Simulation summary

Task: estimate the DFT (r2SCAN) result for Y3AsTe2 (P-3m1) (-0.75% biaxial strain in the (0001) plane).
Answer: near-Fermi-level density of states (DOS, window half-width ≈ 0.2 eV) 0.446 states/eV per atom, total energy per atom referenced to zero strain 0.956 meV/atom and average in-plane stress (tensile positive) -0.760 GPa

Task: estimate the hybrid DFT (HSE06) result for Sr2AlNbO6 (Fm-3m).
Answer: calculated E_gap 4.5 eV